Relaxed structures from a DFT study of one impact of a neutral 25 eV Ar atom on α-quartz SiO2(0001) with 9.7 geminal silanols per nm², after 6.3 exchanges per nm² of OH for F; incident along the normal, aimed at a point 0.1 Å from the highest Si atom, on a line that passes 1.10 Å from F 0.1 Å above the top and 1.50 Å from O 0.4 Å below the top

They can include metastable forms, forms that only their symmetry keeps from distorting, and reference structures, such as a clean host or a free molecule. Many lattices were held, and may come from another functional. Learned potentials proposed many of the starting structures, and made any amorphous part.

A slab after an impact (9 F, 19 H, 75 O and 35 Si atoms), relaxed in r2SCAN with the first 49 atoms held:
138
Lattice="6.4392 11.153 0 -12.8783 0 0 0 0 23.5" pbc="T T F"
O -7.98 0.035 2
H 0.004 0.703 2.009
O 0.299 1.628 2
H -4.596 2.296 2.009
O -4.301 3.221 2
H -9.195 3.89 2.009
O -8.9 4.815 2
H -0.916 5.483 2.009
O -0.621 6.408 2
H -5.515 7.076 2.009
O -5.221 8.001 2
H 2.764 8.669 2.009
O 3.058 9.595 2
H -1.836 10.263 2.009
H -6.244 0.006 2.192
H -10.844 1.599 2.192
H -2.565 3.192 2.192
H -7.164 4.786 2.192
H 1.115 6.379 2.192
H -3.485 7.972 2.192
H 4.794 9.565 2.192
O -5.337 0.274 2.441
O -9.937 1.867 2.441
O -1.658 3.46 2.441
O -6.257 5.053 2.441
O 2.022 6.647 2.441
O -2.578 8.24 2.441
O -7.177 9.833 2.441
Si -8.772 0.968 3.098
Si -0.493 2.562 3.098
Si -5.092 4.155 3.098
Si 3.187 5.748 3.098
Si -1.413 7.341 3.098
Si -6.012 8.935 3.098
Si 2.267 10.528 3.098
O -3.202 0.513 3.697
O -7.801 2.107 3.697
O 0.478 3.7 3.697
O -4.122 5.293 3.697
O -8.721 6.887 3.697
O -0.442 8.48 3.697
O -5.042 10.073 3.697
O -0.869 1.538 4.291
O -5.468 3.131 4.291
O -10.068 4.724 4.291
O -1.789 6.317 4.291
O -6.388 7.911 4.291
O 1.891 9.504 4.291
O -2.709 11.097 4.291
Si -2.131 0.729 4.89
Si -6.74 2.339 4.899
Si 1.541 3.925 4.898
Si -3.058 5.518 4.896
Si -7.654 7.108 4.894
Si 0.626 8.7 4.892
Si -3.972 10.294 4.893
O -6.26 0.922 5.502
O -10.859 2.513 5.521
O -2.582 4.101 5.504
O -7.171 5.694 5.497
O 1.12 7.292 5.504
O -3.482 8.875 5.482
O 4.813 10.472 5.492
O -2.836 1.562 6.085
O -7.423 3.184 6.104
O 0.845 4.769 6.092
O -3.748 6.361 6.096
O 4.545 7.939 6.107
O -0.078 9.537 6.085
O -4.642 11.126 6.111
Si -11.133 1.466 6.725
Si -2.871 3.052 6.703
Si -7.443 4.677 6.727
Si 0.823 6.259 6.714
Si -3.775 7.857 6.704
Si 4.5 9.439 6.698
Si -0.116 11.028 6.698
O 3.025 9.675 7.31
O -8.018 0.093 7.352
O 0.282 1.645 7.39
O -4.321 3.267 7.382
O -8.877 4.913 7.437
O -0.628 6.503 7.382
O -5.225 8.114 7.369
O -1.739 3.258 7.84
O -6.29 4.915 7.843
O -2.652 8.086 7.848
O -5.44 0.085 7.851
O -10.003 1.701 7.867
O 1.948 6.47 7.858
O -7.276 9.662 7.865
Si -8.707 0.986 8.511
Si -0.453 2.555 8.509
Si -5.01 4.199 8.514
Si -1.35 7.408 8.515
Si -5.969 8.978 8.517
Si 2.313 10.543 8.475
Si 3.227 5.787 8.565
O -3.116 0.532 9.008
O 0.576 3.683 9.021
O -7.64 2.062 9.069
O -3.935 5.275 9.055
O -0.342 8.546 9.062
O -4.983 10.125 9.102
O -8.677 6.939 9.15
O 1.939 9.618 9.743
O -9.138 0.074 9.78
O -0.897 1.674 9.797
O -5.465 3.328 9.799
O 2.77 4.857 9.81
O -1.757 6.514 9.798
O -6.374 8.031 9.762
Si -2.195 0.859 10.294
Si -6.657 2.378 10.316
Si 1.49 4.018 10.312
Si -2.955 5.567 10.314
Si -7.586 7.14 10.321
Si 0.703 8.738 10.291
Si -3.918 10.318 10.299
F -7.004 5.748 10.781
F -3.318 8.938 10.769
O -5.852 1.124 10.968
F -10.845 2.684 10.966
O -2.18 4.304 10.969
O 1.306 7.434 10.968
F 4.755 10.682 10.973
H -2.627 3.462 11.235
H 0.853 6.595 11.216
H -6.295 0.314 11.289
H -4.008 1.548 11.39
O -3.044 1.753 11.362
F -7.53 3.085 11.421
H -0.363 4.635 11.38
O 0.6 4.859 11.384
F -3.822 6.3 11.407
F -0.068 9.644 11.372
F -4.615 10.964 11.549
F -8.241 7.819 11.574
